compound & system & method & remark & result \\
\hline
substitutional Ti on an Hf site near the amorphous HfO2/amorphous SiO2 interface & layer: amorphous HfO2, distance from interface 2: 0.4 Å, bonded atoms: 7 O & hybrid DFT (HSE06) & one site in one model; this method missed its lab check & 47Ti isotropic hyperfine interaction at the main spin-bearing atom, charge state -1 30.7 MHz \\
defect complex of Ti_Ga and H near the interface of amorphous Al2O3 on amorphous InGa3Zn2O8 & 2.2 Å into the a-InGa3Zn2O8 from interface 1 & hybrid DFT (HSE06) & one site in one model; this method missed its lab check & 47Ti isotropic hyperfine interaction at the main spin-bearing atom, charge state +1 -38.0 MHz \\
Ti on Zn's site with added H near the interface of amorphous Al2O3 on amorphous InGaZn4O7 & 2.3 Å into the amorphous InGaZn4O7 from interface 1 & hybrid DFT (HSE06) & one site in one model; this method missed its lab check & 47Ti isotropic hyperfine interaction at the main spin-bearing atom, charge state +2 29.0 MHz \\